Calculated properties

According to r2SCAN on HSE06 geometries, the Sr<sub>Hf</sub> defect in monoclinic hafnium oxide (charge -1, spin 1/2, about C1 symmetry, nucleus: O with 1 O at 2.09 Å and 4 Hf at 2.18 to 2.43 Å, 2.09 Å from the atom with the most spin) (remark: this charge is never the stable one; in a test radical the isotropic part was over 25% off the all-electron value) has a ¹⁷O A<sub>iso</sub> of -97.9 MHz and a ¹⁷O anisotropic HFCC A<sub>aniso</sub> (A∥ = A<sub>iso</sub> + 2A_aniso) of -65.2 MHz.